Simulation summary

With HSE06-D3(BJ)//r2SCAN+rVV10, we obtain for the reaction O-H* + Ru(dmpd)2 → O-Ru(dmpd)* + Hdmpd (Ru(dmpd)2 = bis(2,4-dimethylpentadienyl)ruthenium) on methylated amorphous SiO2 with 2.8 Si-CH3/nm² and 1.4 OH/nm² (model of SiOCH) (1.45 nm² cell) (remark: r2SCAN+rVV10 missed its lab check on barriers; one patch of a glass that a learned potential made; the saddle may be that of another motion; the slab may have a lower form) an E_TS − E_IS, with the adsorbed state as initial state (IS) of 1.36 eV and a TS energy relative to separated reactants of 0.35 eV.